DFT results

Hf2ZrPbO8 (I-4) was studied in HSE06 (remark: doubtful: it includes the strain energy of another functional's geometry), where its mixing enthalpy with respect to I-42m Zr$_3$PbO$_8$ and I-42m Hf$_3$PbO$_8$ equals -0.730 meV per atom. HfO$_8$PbZr$_2$ (I-42m, No. 121) was studied in r2SCAN (remark: doubtful: the cell and its end members may not have kept one structure), where its mixing enthalpy with respect to I-42m Zr$_3$PbO$_8$ and I-42m Hf$_3$PbO$_8$ equals -1.014 meV per atom.